Simulation summary

Ga<sub>2</sub>Ta<sub>3</sub>Zr (space group Fmm2) by GGA-PBEsol -> lowest optical phonon at the zone centre (negative if imaginary) 91.34 cm⁻¹, electron-phonon coupling constant λ 0.405, electrons' mean free path at 300 K 4.676 nm
Fe<sub>2</sub>LuSi<sub>2</sub> (space group I4/mmm) by HISS -> lowest optical phonon at the zone centre (negative if imaginary) 119.3 cm⁻¹
ScHfN2 (space group R-3m) by GAM -> energy of formation -1.2 eV per atom
CHf<sub>4</sub>N (space group I-4m2) by PET-OMAD-S (machine-learned potential) (remark: without LO-TO splitting) -> top optical phonon 614 cm⁻¹